Simulation summary

Task: estimate the WC result for strontium platinum germanide (SrPtGe3) (I4mm, no. 107) (ε_[001] = +3.6%, uniaxial).
Answer: DOS within ~0.2 eV of EF 0.317 states/eV per atom, strain energy 6.744 meV/atom and uniaxial normal stress (compression negative) 3.062 GPa

Task: estimate the HSE06 result for VWS2Te2 (P3m1, no. 156).
Answer: DOS within ~0.2 eV of EF 0.085 states/eV per atom, spin polarisation in the vicinity of the Fermi level 56.95 % and largest on-site spin moment 1.196 μB

Task: estimate the r2SCAN result for intermetallic PdAg7 (Fm-3m, no. 225) (with the lattice vectors of PdZn7).
Answer: DOS within ~0.2 eV of EF 0.211 states/eV per atom

Q: What does AM05 give for intermetallic BaMgPd2Ag2 (P-3m1, no. 164)?
A: The DOS within ~0.2 eV of EF is 0.412 states/eV per atom.

Task: estimate the HSE06 result for CoNi2Ga (P4/mmm).
Answer: DOS within ~0.2 eV of EF 0.323 states/eV per atom, spin polarisation in the vicinity of the Fermi level -18.01 % and largest on-site spin moment 2.064 μB

Task: estimate the HSE06 result for intermetallic TaRuAl (P-62m, no. 189).
Answer: DOS within ~0.2 eV of EF 0.183 states/eV per atom

Q: What does HISS give for rhenium cobalt germanide (ReCoGe) (P63/mmc, no. 194)?
A: The DOS within ~0.2 eV of EF is 0.875 states/eV per atom.

Task: estimate the r2SCAN+D3(BJ)-ATM result for CuPO2 (I-42d).
Answer: DOS within ~0.2 eV of EF 0.378 states/eV per atom

Q: What does r2SCAN give for α-MoB (+2.25% shear deformation between [110] and [001])?
A: The DOS within ~0.2 eV of EF is 0.321 states/eV per atom, the strain energy is 3.681 meV/atom and the shearing stress is 5.085 GPa.

Q: What does OFR2 give for yttrium lanthanum silicide (Y2LaSi6) (P6/mmm, no. 191) (remark: doubtful)?
A: The DOS within ~0.2 eV of EF is 0.522 states/eV per atom.

Q: What does HISS+SOC give for Ti4PtAg (Cmmm)?
A: The DOS within ~0.2 eV of EF is 0.457 states/eV per atom.

Task: estimate the HSEsol result for intermetallic TiRh7 (Fm-3m, no. 225) (biaxial ε∥ = +1%, (001) plane).
Answer: DOS within ~0.2 eV of EF 0.804 states/eV per atom, strain energy 3.941 meV/atom and ⟨σ∥⟩ (tension positive) 4.609 GPa

Task: estimate the WC result for strontium ruthenium rhodium arsenide (SrRuRhAs2) (I-4m2, no. 119).
Answer: DOS within ~0.2 eV of EF 0.389 states/eV per atom

Task: estimate the HSE06 result for intermetallic IrRhCdGa (F-43m, no. 216).
Answer: DOS within ~0.2 eV of EF 0.236 states/eV per atom and Fermi-surface average of vF 9.742 10⁵ m/s

Task: estimate the r2SCAN result for intermetallic ZrWTi2 (Fm-3m, no. 225).
Answer: DOS within ~0.2 eV of EF 1.771 states/eV per atom, Fermi-surface average of vF 3.462 10⁵ m/s, isotropically averaged Drude plasma energy 6.318 eV and direction-averaged resistivity scaling figure of merit (ρ0λ) 5.238 10⁻¹⁶ Ω m²

Q: What does WC give for Y2AsO2 (I4/mmm, no. 139)?
A: The DOS within ~0.2 eV of EF is 0.156 states/eV per atom.

Q: What does rVV10 give for NiS2 (P-3m1)?
A: The DOS within ~0.2 eV of EF is 0.458 states/eV per atom and the Fermi-surface average of vF is 3.798 10⁵ m/s.

Q: What does r2SCAN+rVV10 give for lanthanum cobalt phosphide (LaCoP) (I41md, no. 109) (remark: doubtful: a missing or small moment may come from starting with too little spin, or none)?
A: The DOS within ~0.2 eV of EF is 0.981 states/eV per atom.

Task: estimate the LDA result for intermetallic VRuIrGa (F-43m, no. 216) (at 1.5 GPa).
Answer: DOS within ~0.2 eV of EF 1.120 states/eV per atom, Fermi-surface average of vF 1.719 10⁵ m/s, spin polarisation in the vicinity of the Fermi level 57.81 % and largest on-site spin moment 0.682 μB

Q: What does HSE06 give for barium lanthanum selenide (BaLa2Se3) (P-3m1, no. 164)?
A: The DOS within ~0.2 eV of EF is 0.311 states/eV per atom.

Task: estimate the PBEsol result for intermetallic V4Ni (C2/m, no. 12) (biaxial ε∥ = -3%, (001) plane).
Answer: DOS within ~0.2 eV of EF 1.269 states/eV per atom, strain energy 17.67 meV/atom and ⟨σ∥⟩ (tension positive) -6.346 GPa

Q: What does LDA (VWN) give for intermetallic TiRuNi2 (P4/mmm, no. 123)?
A: The DOS within ~0.2 eV of EF is 1.184 states/eV per atom and the Fermi-surface average of vF is 2.412 10⁵ m/s.

Q: What does optB88-vdW give for In2Al3As3Bi2 (R3m, no. 160) (with the lattice vectors of In2Al3As3Sb2)?
A: The DOS within ~0.2 eV of EF is 0.110 states/eV per atom.

Task: estimate the HSE06 result for zirconium copper arsenide (Zr2CuAs4) (P-4m2, no. 115).
Answer: DOS within ~0.2 eV of EF 0.163 states/eV per atom